HSE06 predicts that the (010) surface of Bi2CoO3(SO4) in Pbcm (ending in half a plane of O over Co, from the bulk band edges) has an electron affinity of 3.47 eV.
r²SCAN gives AlN(100) in P4₂/mnm, no. 136 (terminated by AlN over AlN, from the bulk band edges) an electron affinity of 1.64 eV. Experiment gives AlN (P63mc) an electron affinity of 1.9 eV.
HSE06 gives Be on C's site next to interstitial H in C in Fd-3m a binding energy (positive if they attract) (Be_C(-1) + H_i(+1) → Be_C–H_i(0)) of 3.74 eV and a binding energy (positive if they attract) (Be_C(-1) + H_i(0) → Be_C–H_i(-1)) of 4.50 eV.
r²SCAN predicts that V₄GaAlN₂(0001) in P6̄m2, no. 187 (terminated by Ga over V and, on the other side, terminated by V over N, V and Al) has a mean surface energy of 2.44 J/m² and a mean tensile surface stress averaged over directions of 1.5 N/m.